O vacancy with added H and F near the interface of HfO2/SiO2 on Si0.75Ge0.25(001) strained to Si, in amorphous SiO2, 0.1 Å from interface 1, where SiO2 meets the top (001) surface of Si0.75Ge0.25 | r2SCAN (remark: one site in one model; not checked against measurements) | passivation reaction energy (negative if exothermic) exchanging atoms with H2 molecules and F2 molecules at a Fermi level at mid-gap of Si0.75Ge0.25: -4.21 eV | passivation reaction energy (negative if exothermic) from HF (Fermi level at mid-gap of Si0.75Ge0.25): -1.40 eV
regular Ge-Ge bond with added H and F near the interface of GeO2 on Ge(001), depth in Ge = 1.1 Å, relative to interface 1 | HISS (remark: one site in one model; not checked against measurements) | passivation ΔE referenced to molecular H2 and F2, midgap Fermi level of Ge, negative if exothermic: -3.02 eV | passivation reaction energy (negative if exothermic) from HF (Fermi level at mid-gap of Ge): 0.03 eV